{"compound": "cubic Y2O3", "space_group": "Ia-3", "system": "Hf on Y's site next to a vacancy of Y, charge -1, spin 1/2, on the Y site with 6 O at a mean 2.28 Å and the Y site with 6 O at a mean 2.28 Å, about C1 symmetry, nucleus: O with 4 Y at 2.26 to 2.33 Å, 2.79 Å from the atom with the most spin", "method": "r2SCAN on HSE06 geometries", "remark": "this charge is never the stable one", "quadrupole coupling eQVzz/h of ¹⁷O [MHz]": -1.56, "net spin on the atom (in its Voronoi cell) [electrons]": 0.059}
{"compound": "non-polar orthorhombic (Pbcn) HfO2 with N on 3.12% of the anion sites and H on 3.12% of the anion sites", "system": "Hf₃₂O₆₀N₂H₂ supercell, zero stress", "method": "HSE06 on r2SCAN+rVV10 geometries", "remark": "not checked against measurements", "energy relative to the polar Pca21 phase [meV per formula unit]": 31.1}
{"compound": "single Zn-for-Ti substitution 3.8 Å under the mixed Si–Ti termination of Ti₅Si₃(0001)", "method": "rev-vdW-DF2", "remark": "this method missed its lab check on pure metals", "substitution energy (Zn taken from solid Zn, Ti returned to solid Ti) [eV]": 1.57}
{"compound": "clean (101) facet of anatase-phase TiO₂", "system": "ordered monolayer of the carboxylic acid C7H5F9O2 (R-COOH → RCOO* + H*, R = 1H,1H,2H,2H-perfluorohexyl, H* on a surface anion), 3.45 molecules per square nanometre, with 2 in the computational cell", "method": "rev-vdW-DF2", "number of gauche bonds in the tails [per cell]": 0, "mean number of bonds to the surface [per molecule]": 1.5, "mean bond length from the molecule's O to the surface's Ti [Å]": 2.04}
{"compound": "a-InGaZnO (In:Ga:Zn = 2:1:1)", "system": "Zn atom (bonded to 4 O; 2.72 Å from the defect) at interstitial H (charge -1; as H on metal; nearest metals Ga at 1.6 Å, In at 2.6 Å, Ga at 2.7 Å, Zn at 2.7 Å and Ga at 2.8 Å)", "method": "r2SCAN meta-GGA", "remark": "such values missed their lab check; a learned potential made the glass; usually not the lowest form at this charge", "quadrupole coupling C_Q of ⁶⁷Zn [MHz]": 29.5, "field-gradient asymmetry η": 0.24}
{"compound": "the gas-phase protolysis GeH3I + HI → GeH2I2 + H2", "method": "ωB97M-V//ωB97X-D3(BJ)", "Eckart tunneling factor at the highest transition state (100 °C)": 1.5, "Eckart tunneling factor at the highest transition state (200 °C)": 1.3, "Eckart tunneling factor at the highest transition state (300 °C)": 1.2, "Eckart tunneling factor at the highest transition state (400 °C)": 1.1}
{"compound": "ZnInGaO₄", "space_group": "R3m, #160", "system": "iridium substituting for indium, direction-averaged, ordered cell, neutral charge state, n_def = 1×10^20 cm^-3", "method": "r2SCAN + T-matrix and Boltzmann transport", "remark": "this method missed its lab check; the real, disordered material conducts heat much less well", "lattice thermal conductivity at 200 K [W/(m K)]": 38.7, "lattice thermal conductivity at 400 K [W/(m K)]": 16.1, "lattice thermal conductivity at 600 K [W/(m K)]": 10.1}
{"compound": "α-cristobalite SiO₂(101) surface with 4.9 single silanol groups per nm²", "system": "loss peak (mostly the O-H stretch of OH bonded to Hf; the higher in wavenumber of 2 such) in the infrared difference spectrum (after less before, reacting groups only, field normal to the surface, 20 cm-1 line width) of the step Hf-O-H* + SiMe3(NMe2) → Hf-O-SiMe3* + HNMe2 (earlier: HfCl4 binds at O-H and loses Cl as HCl, then H2O replaces the grafted group's Cl with OH, releasing HCl (three times)), computational cell 1.6 nm² in area", "method": "r2SCAN+rVV10", "remark": "such values missed their lab check in r2SCAN+rVV10; the product may have lower forms", "harmonic wavenumber [cm-1]": 3928}
{"compound": "AlN(101̄0) with all Al on-top sites singly occupied by OH and all N on-top sites by H", "system": "band of the bend of NH bonded to three Al (mixed with the Mo-O stretch of O bonded to Mo; the highest in wavenumber of 3 such; one mode per cell) at the reacting site after the step O-H* + MoO2Cl2 → O-MoO2Cl* + HCl, computational cell 0.9 nm² in area", "method": "DFT (PBEsol)", "remark": "the product may have lower forms", "harmonic wavenumber [cm-1]": 970}
{"compound": "thermal ALD Cu on Cu(111), pulse sequence [CuI]3 → NH₃ → H₂", "system": "doses: 10 Pa for 2 s then 100 Pa for 10 s then 100 Pa for 10 s, with 5 s purges", "method": "a mean-field microkinetic model on RPBE//rev-vdW-DF2 (worse than guessing on published processes)", "remark": "this model missed its lab check; growth may be false or begin too cold, as the functionals may put it too far downhill; unlimited, CVD-like growth from an endless supply of gas", "net Cu growth per cycle (300 °C) [atoms/nm²]": 0.30, "net Cu growth per cycle (400 °C) [atoms/nm²]": 8.3}
{"compound": "reactant complex of the gas-phase protolysis Ir(CH2CHCHCH2)Cp + HCl → Ir(CH2CHCHCH2)Cl + CpH", "system": "total electron spin 0", "method": "PW6B95-D3(BJ)//ωB97X-D3(BJ)", "remark": "not checked against measurements", "enthalpy at 298 K relative to the separated reactants [kJ/mol]": -30.8}
{"compound": "the reaction Ta(cyclo[CCHCHCHCH])(CO)4* → Ta(CO)4* + cyclo[CCHCHCHCH]* on N-terminated ε-TaN(10-11)", "method": "harmonic transition-state theory on RPBE//rev-vdW-DF2", "log10 of the backward rate constant in s⁻¹ (300 °C, per site at unit coverages)": -5.1}
{"compound": "zinc blende GaAs", "system": "silver substituting for gallium, net spin moment: 1 μB for charge -1, 0 μB for charge -2", "method": "HISS + one-dimensional multiphonon theory with HSE06 coupling", "remark": "from an extrapolated curve; other routes probably dominate; such values missed their lab check badly, and real capture can be far faster", "direct multiphonon capture cross-section at 300 K (hole capture at charge -2) [cm²]": 8.9e-21}
{"compound": "ferroelectric orthorhombic HfO₂", "system": "scandium–zirconium complex (Sc_Hf–Zr_Hf), charge 0, spin 1/2, about C1 symmetry, nucleus: Hf with 7 O at 2.02 to 2.25 Å, 2.25 Å from the atom with the most spin", "method": "HSE06 hybrid DFT", "remark": "the electron may be partly the host's own", "net spin on the atom (in its Voronoi cell) [electrons]": -0.011, "net p spin on the atom (in its PAW sphere) [electrons]": -0.001, "net d spin on the atom (in its PAW sphere) [electrons]": -0.011}
{"compound": "a-InGaZnO (In:Ga:Zn = 2:3:1)", "system": "O atom (bonded to 1 Ga and 3 Zn; 3.38 Å from the defect) at interstitial H (charge +1; as a hydroxyl; nearest metals Ga at 2.5 Å, Ga at 2.6 Å, Ga at 2.6 Å, Zn at 2.7 Å and In at 2.8 Å)", "method": "LAK on r2SCAN geometries", "remark": "such values missed their lab check; a learned potential made the glass", "quadrupole coupling C_Q of ¹⁷O [MHz]": -1.25}
{"compound": "the reactant complex of the gas-phase abstraction Rh(EtCp)(CO)2 + CH3 → Rh(cyclo[C(CH2CH2)CHCHCHCH])(CO)2 + CH4", "system": "doublet", "method": "PW6B95-D3(BJ)//ωB97X-D3(BJ)", "remark": "not checked against measurements", "enthalpy at 298 K relative to the separated reactants [kJ/mol]": -3.2}
{"compound": "gas-phase reaction SiHCl(CH₃)₂ + H₂ → SiH₂ClCH₃ + CH₄", "method": "transition-state theory with Eckart tunneling on ωB97M-V//ωB97X-D3(BJ)", "remark": "this method missed its lab check on rates", "log10 of the rate constant in cm³ molecule⁻¹ s⁻¹ (100 °C, high-pressure limit)": -51.3, "log10 of the rate constant in cm³ molecule⁻¹ s⁻¹ (200 °C, high-pressure limit)": -43.1, "log10 of the rate constant in cm³ molecule⁻¹ s⁻¹ (300 °C, high-pressure limit)": -37.8, "log10 of the rate constant in cm³ molecule⁻¹ s⁻¹ (400 °C, high-pressure limit)": -34.0}
{"compound": "loss of one O atom from adsorbed HCOOH to the Mo(321) surface, leaving CHOH* and O*, at a N(CH₃)₂ precoverage of 3.6 per nm²", "system": "slab area 1.11 × 10⁻¹⁴ cm² per cell", "method": "r2SCAN+rVV10//rev-vdW-DF2", "remark": "the same calculation in rev-vdW-DF2 missed its lab check on clean surfaces' barriers; any barrier to entering the layer is left out", "energy of the transition state relative to the gas-phase reactant [eV]": -1.26}
{"compound": "amorphous oxide of In and Zn in the atomic ratio 2:1", "system": "In atom (bonded to 5 O; 3.75 Å from the defect) at an O vacancy holding one H (charge +1; as H on metal; the missing O was bonded to 4 In and 1 Zn; nearest metals Zn at 2.1 Å, In at 2.3 Å, In at 2.3 Å, In at 2.5 Å and In at 2.7 Å)", "method": "HSE06 on r2SCAN geometries", "remark": "such values missed their lab check, which had only other elements; a learned potential made the glass", "quadrupole coupling C_Q of ¹¹⁵In [MHz]": -227}
{"compound": "bixbyite In₂O₃", "system": "molybdenum–zinc complex (Mo_In–Zn_In), lowest-energy configuration for each charge state", "method": "r2SCAN meta-GGA", "remark": "not checked against measurements", "lowest principal value of the elastic dipole (positive if it expands the crystal) (charge +2, Fermi level at the valence band top) [eV]": -6.9, "middle principal value of the elastic dipole (positive if it expands the crystal) (charge +2, Fermi level at the valence band top) [eV]": -4.9, "highest principal value of the elastic dipole (positive if it expands the crystal) (charge +2, Fermi level at the valence band top) [eV]": -2.1}
{"compound": "N on Si's site with added H near the interface of pseudomorphic Si0.5Ge0.5 on Si(001)", "system": "3.1 Å on the silicon side of interface no. 1", "method": "HSE06 hybrid DFT", "remark": "one site in one model; not checked against measurements", "binding energy (positive if bound) relative to interstitial H 6.8 Å into the Si (Fermi level at the VBM of Si0.5Ge0.5) [eV]": 2.05, "binding energy (positive if bound) relative to interstitial H 6.8 Å into the Si (Fermi level at mid-gap of Si0.5Ge0.5) [eV]": 2.21, "binding energy (positive if bound) relative to interstitial H 6.8 Å into the Si (Fermi level at the CBM of Si0.5Ge0.5) [eV]": 1.48}
{"compound": "[Cr(C₃H₄N₂)(H₂O)₅]³⁺ + C₃H₄N₂ ⇌ [Cr(C₃H₄N₂)₂(H₂O)₄]³⁺ + H₂O in water", "system": "ligand, in any protonation state: pyrazole", "method": "ωB97M-V/C-PCM//B3LYP-D4 with no outer waters", "remark": "the same calculation in ωB97M-V/SMD missed its lab check", "log10 of the binding constant at 25 °C": 5.7}
{"compound": "AlCpCl adsorbed on Al-terminated D023-ZrAl3(110)", "method": "optB88-vdW//rev-vdW-DF2", "remark": "the same calculation in rev-vdW-DF2 missed its lab check", "formation energy (against Al(s), CH4(g), HCl(g) and H2(g)) [eV]": 2.99}
{"compound": "Ga-on-Al substitution close to the Al₂O₃/GaN(0001) heterointerface", "system": "a-Al₂O₃/GaN(0001̄) N-face, interface 2, 1.1 Å into the a-Al₂O₃, site bonded to 1 N and 4 O", "method": "HSE06 hybrid DFT", "remark": "one site in one model", "net spin moment (charge state 0) [μB]": 0.00, "length of the Ga atom's shortest bond, to O (charge state 0) [Å]": 1.910, "intrinsic atomic orbital (IAO) charge of the Ga atom (charge state 0) [e]": 1.09}
{"compound": "initially bare amorphous Al2O3, after replacing 14.4 O per nm² by S", "system": "reaction O(surface) + H2S(g) → S(surface) + H2O(g), 1.11 nm² cell", "method": "RPBE//r2SCAN+rVV10", "remark": "not checked against measurements; a rebuilt layer, which a real surface needn't reach; one patch of a glass that a learned potential made; the slab may be too thin", "mean reaction energy (from zero up to this coverage) [eV]": 0.72, "mean reaction energy (from 9.9 per nm² up to this coverage) [eV]": 1.03}
{"compound": "a-InGaZnO (In:Ga:Zn = 1:4:1)", "system": "O atom (neighbours Ga at 1.84 Å (which has 4 O), Ga at 1.84 Å (3 O), Ga at 1.95 Å (6 O); 2.94 Å from the defect) at an O vacancy with one H 3.7 Å away (charge 0; as H on metal; the missing O was bonded to 3 Ga; the metals nearest to the vacant site are Ga at 1.5 Å, Zn at 2.1 Å, Ga at 2.6 Å, Ga at 3.1 Å and In at 4.0 Å)", "method": "r2SCAN meta-GGA", "remark": "a learned potential made the glass; this form is never the stable one in HSE06", "net s spin on the atom (in its PAW sphere) [electrons]": 0.005, "net p spin on the atom (in its PAW sphere) [electrons]": 0.072}
{"compound": "4H-SiC", "system": "magnesium–sulfur complex (Mg_Si–S_C), 4H polytype, charge +1, spin 1/2, on the quasi-cubic site of C and the quasi-cubic site of Si, about C1 symmetry, nucleus: S with 3 Si at 2.16 to 2.17 Å and 1 Mg at 2.36 Å, part of the defect, 3.29 Å from the atom with the most spin", "method": "r2SCAN on HSE06 geometries", "remark": "the isotropic part lacks core polarization", "isotropic ³³S hyperfine coupling a [MHz]": -2.68, "axial ³³S hyperfine coupling b (A∥ = a + 2b) [MHz]": 0.50}
{"compound": "magnesium diffusing through bulk iridium", "method": "DFT (PBEsol)", "remark": "the same calculation in r2SCAN missed its lab check", "energy of the substitutional Mg above the most stable state of Mg there [eV]": 0.00, "energy of the pair of substitutional Mg and a vacancy on Ir sites above the most stable state of Mg there [eV]": 1.84}
{"compound": "bare TiN (100) substrate", "system": "surface Ti atom (bonded to H and 5 N; 0.1 Å below the adsorbate-free surface's top heavy atom; one of 2 alike) beside intact adsorbed SiH3Cl, at a coverage of 0.86/nm²", "method": "r2SCAN ΔSCF on r2SCAN+rVV10 geometries", "remark": "its lab check passed, but had no case like this; at best metastable, as a reacted form is lower", "core-level Ti 2p3/2 binding-energy shift (relative to the substrate's own line) [eV]": -0.01, "initial-state part of the Ti 2p3/2 shift (relative to the substrate's own line) [eV]": 0.04, "final-state (screening) part of the Ti 2p3/2 shift (relative to the substrate's own line) [eV]": -0.05}
{"compound": "Mo atom dissolved interstitially in amorphous Y₂O₃", "system": "net charge +3, mean of per-cell minimum-energy sites", "method": "r2SCAN meta-GGA", "remark": "a learned potential made the glass", "Bader charge of Mo [e]": 1.81, "net spin moment [μB]": 3}
{"compound": "Ru", "space_group": "P6₃/mmc, #194", "system": "osmium solute on a ruthenium site at an edge ⟨a⟩ dislocation on the basal plane, b = 1/3⟨11-20⟩, ξ ∥ ⟨1-100⟩, gliding on (0001), periodic images of the defect 9.3 Å apart along the line", "method": "DFT (PBEsol)", "distance from Os to its nearest atom (at the core) [Å]": 2.55, "Löwdin charge of Os (at the core) [e]": 0.23, "distance of its best site from the core's centre [Å]": 3.9, "excess Voronoi volume of its best site in the clean core [%]": 4.0}
{"compound": "β-Ga₂O₃", "system": "beryllium–zirconium complex (Be_Ga–Zr_Ga), charge +1, spin 1/2, on the Ga site with 4 O at a mean 1.84 Å and the Ga site with 6 O at a mean 2.00 Å, about C1 symmetry, nucleus: O with 1 Be at 1.61 Å and 2 Ga at 1.83 to 1.95 Å, 2.67 Å from the atom with the most spin", "method": "r2SCAN on HSE06 geometries", "remark": "in a test radical the isotropic part was over 25% off the all-electron value", "isotropic ¹⁷O hyperfine coupling a [MHz]": -4.65, "axial ¹⁷O hyperfine coupling b (A∥ = a + 2b) [MHz]": -6.45}